According to vdW-DF2, H2Se/TiN(100), clean surface (coverage 0.86 × 10¹⁴ cm⁻², molecular state) has a d_min(Se_ads-Ti_surf) of 2.95 Å.